Simulation summary

CaAl (space group P63/mmc) | BEEF-vdW | mean atomic volume 31.1 Å³ per atom
Ti4NiAg (space group P4/mmm) | PBEsol | lowest optical-branch frequency at the BZ center (negative for an imaginary mode) 96.49 cm⁻¹